With GGA-PBEsol, we obtain for CdPb2SnTe4 (P2/m, No. 10) a polycrystalline shear modulus in the Voigt-Reuss-Hill approximation of 21.96 GPa, a polycrystalline Young's modulus (Hill) of 57.15 GPa, an E_mix (ref. Pb3CdTe4 and Sn3CdTe4, both Cmmm) of -2.233 meV/atom, an isotropic Poisson ratio (VRH) of 0.301, a longitudinal wave velocity of the polycrystalline aggregate of 3.155 km s⁻¹ and a S-wave velocity of the polycrystalline material of 1.682 km s⁻¹.

Calculations on Cu2Ni7 (P-31m, No. 162) with SevenNet-l3i5 (machine-learned potential) yield a polycrystalline shear modulus in the Voigt-Reuss-Hill approximation of 70.46 GPa, a polycrystalline Young's modulus (Hill) of 188.5 GPa, a C11 of 329.1 GPa, a C12 of 155.9 GPa, a C13 of 114.4 GPa and a C33 of 319.1 GPa.

With MEAM (force field), we obtain for Pt5Al (P-62m) a polycrystalline shear modulus in the Voigt-Reuss-Hill approximation of 80.24 GPa, a polycrystalline Young's modulus (Hill) of 219.6 GPa, a C11 of 398.3 GPa, a C12 of 228.6 GPa, a C13 of 216.0 GPa and a C33 of 385.2 GPa.

Calculations on ScSiGeTaO8 (I-4m2) with SevenNet-0+D3(BJ) (machine-learned potential) yield a polycrystalline shear modulus in the Voigt-Reuss-Hill approximation of 87.12 GPa, a polycrystalline Young's modulus (Hill) of 230.3 GPa, a C11 of 367.9 GPa, a C12 of 106.1 GPa, a C13 of 143.4 GPa and a C33 of 425.3 GPa.

Calculations on Al2Se5 (C2/m, No. 12) with PET-OMAD-S+D3(BJ) (machine-learned potential) yield a polycrystalline shear modulus in the Voigt-Reuss-Hill approximation of 19.69 GPa, a polycrystalline Young's modulus (Hill) of 48.69 GPa and an isotropic Poisson ratio (VRH) of 0.236.

Calculations on SnPb2CaS4 (P2/m, No. 10) with MACE-MPA-0 (machine-learned potential) yield a polycrystalline shear modulus in the Voigt-Reuss-Hill approximation of 25.94 GPa, a polycrystalline Young's modulus (Hill) of 66.87 GPa, a maximum zone-centre phonon frequency ω_max of the modelled cell of 237.1 cm^-1, an isotropic Poisson ratio (VRH) of 0.289, a longitudinal wave velocity of the polycrystalline aggregate of 3.947 km s⁻¹ and a S-wave velocity of the polycrystalline material of 2.150 km s⁻¹.

With r²SCAN, we obtain for TlKTe2 (I4/mcm, No. 140) a polycrystalline shear modulus in the Voigt-Reuss-Hill approximation of 10.33 GPa, a polycrystalline Young's modulus (Hill) of 26.02 GPa, a C11 of 30.31 GPa, a C12 of 12.32 GPa, a C13 of 7.63 GPa and a C33 of 47.96 GPa.

Calculations on MoNi2 (P6/mmm) with EAM (force field) yield a polycrystalline shear modulus in the Voigt-Reuss-Hill approximation of 48.42 GPa, a polycrystalline Young's modulus (Hill) of 129.2 GPa, a C11 of 222.5 GPa, a C12 of 102.7 GPa, a C13 of 65.61 GPa and a C33 of 256.1 GPa.

Calculations on CuZr4Mg (P4/mmm, No. 123) with EAM (force field) yield a polycrystalline shear modulus in the Voigt-Reuss-Hill approximation of 32.83 GPa, a polycrystalline Young's modulus (Hill) of 88.51 GPa, a C11 of 132.6 GPa, a C12 of 66.53 GPa, a C13 of 90.90 GPa and a C33 of 112.5 GPa.

With PET-MAD-S 1.6 (machine-learned potential), we obtain for Ir8Mo (I4/mmm, No. 139) a polycrystalline shear modulus in the Voigt-Reuss-Hill approximation of 189.1 GPa, a polycrystalline Young's modulus (Hill) of 460.6 GPa, a C11 of 532.3 GPa, a C12 of 113.0 GPa, a C13 of 170.3 GPa and a C33 of 480.2 GPa.

With MACE-MPA-0 (machine-learned potential), we obtain for MgFe4Rh5 (P4/mmm) a polycrystalline shear modulus in the Voigt-Reuss-Hill approximation of 65.56 GPa, a polycrystalline Young's modulus (Hill) of 174.8 GPa, a C11 of 231.1 GPa, a C12 of 146.3 GPa, a C13 of 152.7 GPa and a C33 of 204.1 GPa.

With PET-OMat-S (machine-learned potential), we obtain for ZrHf2Ba3P6 (C2/m, No. 12) a polycrystalline shear modulus in the Voigt-Reuss-Hill approximation of 44.26 GPa, a polycrystalline Young's modulus (Hill) of 110.5 GPa, a maximum zone-centre phonon frequency ω_max of the modelled cell of 310.6 cm^-1, an E_mix (ref. BaZrP2 and BaHfP2, both R-3m) of 0.196 meV/atom, an isotropic Poisson ratio (VRH) of 0.248 and a longitudinal wave velocity of the polycrystalline aggregate of 4.763 km s⁻¹.

Calculations on CoRhIrTa (P-1, No. 2) with SevenNet-l3i5 (machine-learned potential) yield a polycrystalline shear modulus in the Voigt-Reuss-Hill approximation of 81.70 GPa, a polycrystalline Young's modulus (Hill) of 222.3 GPa, an isotropic Poisson ratio (VRH) of 0.361, a longitudinal wave velocity of the polycrystalline aggregate of 4.899 km s⁻¹, a S-wave velocity of the polycrystalline material of 2.288 km s⁻¹ and a Debye temperature from elastic constants of 316.5 K.

With PET-OMat-S (machine-learned potential), we obtain for RuWTa4 (P4/mmm, No. 123) a polycrystalline shear modulus in the Voigt-Reuss-Hill approximation of 84.29 GPa, a polycrystalline Young's modulus (Hill) of 224.4 GPa, a C11 of 337.0 GPa, a C12 of 176.4 GPa, a C13 of 161.3 GPa and a C33 of 325.2 GPa.

Calculations on Hg3ZnS2Se2 (C2, No. 5) with MACE-MPA-0 (machine-learned potential) yield a polycrystalline shear modulus in the Voigt-Reuss-Hill approximation of 15.84 GPa, a polycrystalline Young's modulus (Hill) of 42.72 GPa, a maximum zone-centre phonon frequency ω_max of the modelled cell of 252.1 cm^-1, an E_mix (ref. Hg2SSe and Zn2SSe, both I-42d) of 9.694 meV/atom, an isotropic Poisson ratio (VRH) of 0.348 and a longitudinal wave velocity of the polycrystalline aggregate of 3.156 km s⁻¹.

With PET-OMat-S (machine-learned potential), we obtain for PtNiCo8Ir4 (C2, No. 5) a polycrystalline shear modulus in the Voigt-Reuss-Hill approximation of 115.6 GPa, a polycrystalline Young's modulus (Hill) of 276.1 GPa, a maximum zone-centre phonon frequency ω_max of the modelled cell of 252.7 cm^-1, an E_mix (ref. Ir2Co4Pt and Ir2Co4Ni, both Imm2) of -3.299 meV/atom, an isotropic Poisson ratio (VRH) of 0.194 and a longitudinal wave velocity of the polycrystalline aggregate of 4.590 km s⁻¹.

Calculations on ZrBr2I2 (C2/c, No. 15) with PET-OMat-S+D3(BJ) (machine-learned potential) yield a polycrystalline shear modulus in the Voigt-Reuss-Hill approximation of 7.21 GPa, a polycrystalline Young's modulus (Hill) of 17.89 GPa and an isotropic Poisson ratio (VRH) of 0.240.

With PET-OMat-S (machine-learned potential), we obtain for ordered RuGe0.25Si0.75 (P4/mmm, No. 123) a polycrystalline shear modulus in the Voigt-Reuss-Hill approximation of 105.6 GPa, a polycrystalline Young's modulus (Hill) of 276.0 GPa, a C11 of 468.1 GPa, a C12 of 120.7 GPa, a C13 of 130.1 GPa and a C33 of 443.1 GPa.

With PET-OMat-S (machine-learned potential), we obtain for La2Zr2BiSb (Fmm2) a polycrystalline shear modulus in the Voigt-Reuss-Hill approximation of 29.75 GPa, a polycrystalline Young's modulus (Hill) of 77.62 GPa, an isotropic Poisson ratio (VRH) of 0.305, a longitudinal wave velocity of the polycrystalline aggregate of 3.735 km s⁻¹, a S-wave velocity of the polycrystalline material of 1.980 km s⁻¹ and a Debye temperature from elastic constants of 214.8 K.

With MACE-MPA-0 (machine-learned potential), we obtain for Pt2RuNb (P4/mmm, No. 123) a polycrystalline shear modulus in the Voigt-Reuss-Hill approximation of 141.9 GPa, a polycrystalline Young's modulus (Hill) of 367.5 GPa, a C11 of 458.5 GPa, a C12 of 235.7 GPa, a C13 of 213.8 GPa and a C33 of 442.8 GPa.

With PET-OMat-S (machine-learned potential), we obtain for Al2SrBa2As4 (C2/m, No. 12) a polycrystalline shear modulus in the Voigt-Reuss-Hill approximation of 20.04 GPa, a polycrystalline Young's modulus (Hill) of 50.80 GPa, an isotropic Poisson ratio (VRH) of 0.268, a longitudinal wave velocity of the polycrystalline aggregate of 3.717 km s⁻¹, a S-wave velocity of the polycrystalline material of 2.094 km s⁻¹ and a Debye temperature from elastic constants of 226.0 K.

Calculations on MgZn4O5 (Immm) with SevenNet-l3i5 (machine-learned potential) yield a polycrystalline shear modulus in the Voigt-Reuss-Hill approximation of 64.42 GPa, a polycrystalline Young's modulus (Hill) of 171.1 GPa, an isotropic Poisson ratio (VRH) of 0.328, a longitudinal wave velocity of the polycrystalline aggregate of 6.465 km s⁻¹, a S-wave velocity of the polycrystalline material of 3.272 km s⁻¹ and a Debye temperature from elastic constants of 505.3 K.

Calculations on BaMg2S3 (Immm) with MACE-MPA-0 (machine-learned potential) yield a polycrystalline shear modulus in the Voigt-Reuss-Hill approximation of 29.87 GPa, a polycrystalline Young's modulus (Hill) of 75.45 GPa, an isotropic Poisson ratio (VRH) of 0.263, a longitudinal wave velocity of the polycrystalline aggregate of 5.306 km s⁻¹, a S-wave velocity of the polycrystalline material of 3.009 km s⁻¹ and a Debye temperature from elastic constants of 346.9 K.

Calculations on KRhSe2 (C2/m) with r²SCAN yield a polycrystalline shear modulus in the Voigt-Reuss-Hill approximation of 32.94 GPa, a polycrystalline Young's modulus (Hill) of 83.43 GPa, a C11 of 117.5 GPa, a C12 of 41.99 GPa, a C13 of 33.34 GPa and a C33 of 89.50 GPa.